DFT results

## tetragonal Ta2ReIr5B (P4/nmm)
r²SCAN results
formation energy: -0.6 eV/atom

## triclinic LuWO4Cl (P-1)
r2SCAN+rVV10 results
formation energy: -2.8 eV/atom

## rhombohedral CaAc2GeO6 (R-3)
HSE06 results
formation energy: -2.9 eV/atom

## orthorhombic Co2FeBO6 (Pnma)
r2SCAN+U results
formation energy: -1.6 eV/atom

## orthorhombic silver tricyanomethanide (Ima2)
r²SCAN results
formation energy: 0.5 eV/atom

## Rb2KAuO2 (Pnnm)
r²SCAN results
formation energy: -1.1 eV/atom

## Ta3O4 (P-31m)
r²SCAN results
formation energy: -2.3 eV/atom

## triclinic MgSi(OH)6 (P1)
r2SCAN+rVV10 results
formation energy: -1.8 eV/atom

## triclinic ZnGe2P2 (P1)
r²SCAN results
formation energy: -0.2 eV/atom

## monoclinic BaSb2O4 (C2/c)
r2SCAN+rVV10 results
formation energy: -2.0 eV/atom

## orthorhombic SbO2F (Pnma)
PBEsol results
formation energy: -1.6 eV/atom

## Ti2Fe2NiSi (Ama2)
r²SCAN results
formation energy: -0.5 eV/atom